Calculated properties

AlAu2Sc in Fm-3m, geometry optimized at the r²SCAN level; PBEsol; G/A (ballistic) across (001): 0.697 ×10¹⁵ S/m²; G/A (ballistic) across (110): 0.726 ×10¹⁵ S/m²; G/A (ballistic) across (111): 0.771 ×10¹⁵ S/m²
a-InGaZnO4 at a low density of 5.24 g/cm³, O atom (bonded to 1 In and 2 Ga; 3.54 Å from the defect) at interstitial H (charge -1; as a hydroxyl; nearest metals Ga at 2.4 Å, Zn at 2.8 Å, In at 2.9 Å, Ga at 3.0 Å and Ga at 3.2 Å); LAK on r2SCAN geometries (remark: such values missed their lab check; a learned potential made the glass; it may ionize in a larger cell; metals trap two of the electrons, and in HSE06 such forms are almost never as stable as charge +1; includes a lasting rearrangement of the glass); ¹⁷O quadrupolar coupling constant C_Q: 5.01 MHz
amorphous SiO2 with 4.1×10¹⁴ OH/cm², reaction C7H18NO2Si* + H* → C3H9N + C4H10O2Si* at a full inhibitor layer of (3-aminopropyl)triethoxysilane (bound by APTES + H* → SiC7H18NO2* + C2H6O; 1.4 per nm²), surface cell area 1.45 nm²; transition-state theory on ωB97M-V//r2SCAN+rVV10 (remark: r2SCAN+rVV10 missed its lab check on layers' densities and losses; one patch of a glass that a learned potential made; the slab has a lower form); decadic logarithm of the rate constant for release of the gaseous product from the surface in s⁻¹ at 250 °C: 12.2
Si-I, monovacancy next to Li at an interstitial site (Va_Si–Li_i), charge +1, spin 1, about Cs symmetry, nucleus: Si with 4 Si at 2.36 to 2.37 Å, 3.68 Å from the atom with the most spin, mean of 2 alike; r2SCAN on HSE06 geometries (remark: the isotropic part lacks core polarization); ²⁹Si isotropic hyperfine coupling constant: -12.6 MHz; anisotropic ²⁹Si hyperfine constant b (A∥ = a + 2b): -2.55 MHz